Simulation summary

crystal; symmetry; theory; volume per atom [A^3/atom]
Ge1 O4 Ti1; No. 65; mBEEF; 9.9